First-principles data

## LiPb2OsO6 [P2_1/c]
r2SCAN meta-GGA results
formation energy per atom: -1.37 eV per atom

## YMg6Ni6 [Immm]
r2SCAN meta-GGA results
formation energy per atom: -0.13 eV per atom

## La2RhIrSn4 [Amm2]
r2SCAN meta-GGA results
formation energy per atom: -0.80 eV per atom

## Fe2Rh [Cmmm]
r2SCAN meta-GGA results
formation energy per atom: -0.20 eV per atom

## CsScNpS5 [Cmcm]
r2SCAN+rVV10 results
formation energy per atom: -1.77 eV per atom

## Ti4Al2CN [P-3m1]
r2SCAN meta-GGA results
formation energy per atom: -1.04 eV per atom

## Pd2SnSb [P-6m2]
r2SCAN meta-GGA results
formation energy per atom: -0.47 eV per atom

## Ba2SrIn2 [P-3m1]
r2SCAN meta-GGA results
formation energy per atom: -0.44 eV per atom

## Zr2Pt3 [Cmcm]
r2SCAN meta-GGA results
formation energy per atom: -1.14 eV per atom

## Ba3Zn3In8 [Immm]
r2SCAN meta-GGA results
formation energy per atom: -0.38 eV per atom

## Cu4Zn3Ga2 [R-3m]
r2SCAN meta-GGA results
formation energy per atom: -0.10 eV per atom

## Rb2Ag2ZrSe2S2 [C2]
r2SCAN+rVV10 results
formation energy per atom: -1.16 eV per atom

## YAg2Si2 [I4/mmm]
r2SCAN meta-GGA results
formation energy per atom: -0.42 eV per atom

## Sc2Zr [R32]
r2SCAN meta-GGA results
formation energy per atom: 0.01 eV per atom

## Y4AgAl12 [Im-3m]
r2SCAN meta-GGA results
formation energy per atom: -0.44 eV per atom

## Mg2AuZn3 [R-3m]
r2SCAN meta-GGA results
formation energy per atom: -0.30 eV per atom

## IrAsTe [P21/c]
r2SCAN meta-GGA results
formation energy per atom: -0.50 eV per atom

## Cu(HSeO3)2·2H2O [P21/c]
r2SCAN+U+rVV10 results
formation energy per atom: -0.98 eV per atom

## NpO2(SO4) [P2_1/c]
r2SCAN meta-GGA results
formation energy per atom: -2.23 eV per atom

## AgGa7Al3 [P3m1]
r2SCAN meta-GGA results
formation energy per atom: 0.11 eV per atom

## Y6CoRh5 [Cmmm]
r2SCAN meta-GGA results
formation energy per atom: -0.74 eV per atom

## Na3PaGe2Se6 [C2/m]
r2SCAN+rVV10 results
formation energy per atom: -1.08 eV per atom

## Li2LaNpF8 [I-4]
r2SCAN+U results
formation energy per atom: -3.92 eV per atom

## InGaAlSb3 [Imm2]
r2SCAN+rVV10 results
formation energy per atom: -0.20 eV per atom

## La2In3Si2 [C2/m]
r2SCAN meta-GGA results
formation energy per atom: -0.58 eV per atom

## Rb2Ni2USe4 [P-1]
r2SCAN+rVV10 results
formation energy per atom: -1.10 eV per atom

## ZrSn3F10 [Cmcm]
r2SCAN meta-GGA results
formation energy per atom: -2.93 eV per atom

## LaIrIn5 [P4/mmm]
r2SCAN meta-GGA results
formation energy per atom: -0.53 eV per atom

## Y3CSe2 [Immm]
r2SCAN meta-GGA results
formation energy per atom: -1.60 eV per atom

## ZrO(SO4) [C2/c]
r2SCAN meta-GGA results
formation energy per atom: -2.39 eV per atom

## Ca3YV4O12 [Pm]
r2SCAN+U results
formation energy per atom: -3.04 eV per atom

## BaCoO3 (barium cobaltate) [Cmcm]
r2SCAN+U results
formation energy per atom: -1.83 eV per atom